Simulation summary

- IrFeSi8 (Cmmm, #65): SevenNet-0 (machine-learned potential) heat of formation -0.28 eV per atom
- ZnHfO3 (R3c): MACE-MPA-0 (machine-learned potential) (remark: doubtful) heat of formation -2.80 eV per atom